DFT results

- monoclinic Mg3Zn3SSe5 [#8], m/n superlattice, m = 1, n = 1: HSE06@PBE calculated E_g 2.64 eV
- MoSSe, freestanding sheet, bilayer, parallel stacking, S over Se: DFT-LDA calculated E_g 1.03 eV
- tetragonal copper palladium rhodium nitride (Cu6PdRhN2) [#123], m/n superlattice, m = 2, n = 2: GGA-PBE cell volume per atom 11.7 Å³ per atom
- K4Ag2AsP [C2/m], 2 + 2 superlattice: r2SCAN meta-GGA enthalpy of formation -0.47 eV per atom